When rhombohedral lead gallium chloride PbGaCl₃ in R3c, No. 161 is calculated with optB86b-vdW, the calculated minimum direct band gap is 2.74 eV.
When triclinic silver scandium indium fluoride Ag₂ScInF₁₂ in P-1, No. 2 is calculated with DFT (r2SCAN), the calculated minimum direct band gap is 1.20 eV.
When SbSeBr in F-43m is calculated with hybrid DFT (HSE06), the calculated minimum direct band gap is 2.06 eV.
We ran hybrid DFT (HSE06) on K3Hg6Sn4F23 in C2/m and found that its calculated minimum direct band gap is 3.61 eV.